Simulation summary

cubic GaAs [#216], Fe on Ga's site at the As core of the perfect 60° dislocation, Burgers vector 1/2⟨110⟩, line along ⟨110⟩, glide plane (111), core structure: glide set, with a 5/7 ring and a single period, one defect per 16.0 Å of line / DFT-r2SCAN / nearest-neighbour distance of Fe in the bulk, charge state -1: 2.42 Å / Lowdin charge of Fe, bulk defect in charge state -1: 0.96 e / Hirshfeld-projected atomic moment of iron in the bulk for defect charge -1: 3.33 Bohr magnetons
amorphous Ga-Zn oxide (Ga:Zn = 2:1), Ga atom (neighbours O at 1.89, 1.91, 1.92, 1.99 and 2.10 Å; nearest metal Zn at 2.73 Å; 3.94 Å from the defect) at an O vacancy (charge +2; the missing O was bonded to 2 Ga and 1 Zn; nearest metals Ga at 1.9 Å, Ga at 2.0 Å, Zn at 2.0 Å, Zn at 3.2 Å and Ga at 3.3 Å) / r2SCAN ΔSCF (remark: not checked against measurements; a learned potential made the glass; includes a lasting rearrangement of the glass; without the cell's charged background, about 0.2 eV higher per unit of positive charge) / Ga 2p core-level binding energy shift relative to the Ga average in the defect-free film: 0.15 eV
atomic I adsorbed on Co/Si-terminated CoSi(100) precovered with 1.9 (EtCp) per nm², 1.56 nm² surface supercell / r2SCAN+rVV10//rev-vdW-DF2 (remark: the same calculation in rev-vdW-DF2 missed its lab check on clean surfaces; the slab's lower magnetic state isn't used; the clean surface's cell may differ in width) / shift in adsorption energy vs. the clean surface (positive if weaker): -0.13 eV
alpha-GeTe, gold in an interstitial position / DFT-HSE06 / r_min(Au–Ge), charge state q = -1: 2.43 Å